Formula  Space group  Case  Method  Remark  Result
CoPdNi  P3m1  (11-20) surface plane, thickness t = 6.5 Å  RPBE  -  density of states within about 0.2 eV of the Fermi level 1.126 states/eV per atom; spin polarisation near the Fermi level -67.46 %; largest spin moment on one atom 2.053 μB
PbBr2  Cmce  nanosheet, 2-layer  r2SCAN+rVV10  -  electron affinity 4.1 eV
Ta3B2  P4/mbm  neutral vacant Ta site (12-fold site), supercell of 30 atoms, under boron-rich conditions  PBE  -  defect formation energy 2.1 eV
CuGaS2  P3m1  (11-20) surface plane, thickness t = 5.6 Å  PBEsol  -  distance between the film's outermost nuclei 4.337 Å
BiRuO3  R3c  (11-20) surface plane, thickness t = 5.8 Å  RPBE  doubtful: it includes the strain energy of another functional's geometry  surface energy 0.6 J/m2
Si5C3  P1  neutral vacant Si site (next to 4 C), calculated in a cell of 32 atoms  r²SCAN  -  mean outward shift of the defect site's first shell of neighbours 0.419 Å; largest shift of a host atom 0.883 Å
3R-MoSSe  R3m  -  rVV10  doubtful: it includes the strain energy of another functional's geometry  energy of formation -0.8 eV/atom
TiNbRh5Cu2Al5  P4mm  -  PBEsol  -  density 8.034 g/cm³; mean distance to the nearest neighbour 2.571 Å; lattice constant a 2.921 Å; lattice constant c 22.22 Å; mean distance from Ti to its 14 nearest neighbours 2.809 Å; mean distance from Nb to its 14 nearest neighbours 2.912 Å